According to GGA-PBEsol, AgAl in P-6m2 has an energy of formation of -0.08 eV per atom. At the LDA level, a (001) film of WNbSi4 (about 12 Å thick) shows a density of states within about 0.2 eV of the Fermi level of 0.439 states/eV per atom. According to PBE+D4, CaMgCl4 in C2/m has a bulk modulus of 22 GPa. According to MACE-MPA-0 (machine-learned potential), FePtGeSi in P21 has an energy of formation of -0.29 eV per atom. At the GGA-PBE level, Li2AuGa in F-43m shows a density of states within about 0.4 eV of the Fermi level of 0.305 states/eV per atom. According to GGA-PBEsol, PdRu in C2/m has a volume of 13.9 Å³ per atom. According to PBE+D3(BJ), a sheet of TaAsBr in R3m (3 layers) (remark: doubtful) has a work function of 3.87 eV. At the r²SCAN level, V_Si× (site 2 of 3) in open-framework silicon (Si24) in Cmcm (36-atom supercell, elemental reference states) (remark: doubtful: it includes the strain energy of another functional's geometry) shows a defect formation energy of 4.32 eV. At the GGA-PBE level, V_Ga× in YGaO3 in R32 (periodic cell with 40 atoms) shows a net spin moment of the cell of 3.002 μB and a largest spin moment on one atom of 0.174 μB. According to LDA, Pb_Sb in Ge2SbGaTe5 in P3m1 (1 out of 4) has a density of states within about 0.4 eV of the Fermi level of 0.350 states/eV per atom. At the r2SCAN+D3(BJ) level, BiSbS2Br2 in Pmn2_1 shows a calculated band gap of 1.99 eV. According to r²SCAN, cubic scandium nitride has a calculated band gap of 0.33 eV. Experiment gives it a band gap of 0.9 eV.